DFT results

NbSi (Pnma, orthorhombic) by MACE-MPA-0 (machine-learned potential) => energy of formation -0.57 eV per atom
Ag2CuSbTe4 (I-42m, tetragonal) by DFT (LDA) (remark: doubtful: it includes the strain energy of another functional's geometry) => energy of formation 0.06 eV per atom
BaAuGaGe2 (I-4m2, tetragonal) by rev-vdW-DF2 (remark: doubtful: it includes the strain energy of another functional's geometry) => energy of formation -0.47 eV per atom
Sn3Be3Se4Te2 (P3m1, trigonal) by WC (remark: doubtful: it includes the strain energy of another functional's geometry) => energy of formation -0.30 eV per atom
PbSnSeTe (P21/m) by DFT-r2SCAN => energy of formation -0.46 eV per atom
Ga5P2AsSb2 (R3m) by DFT-PBEsol => energy of formation -0.21 eV per atom
Ge4S2SeTe (P4mm, tetragonal) by DFT-PBEsol => energy of formation -0.19 eV per atom
Mn6AlGa2Si3 (Immm, orthorhombic) by DFT-PBEsol => energy of formation -0.25 eV per atom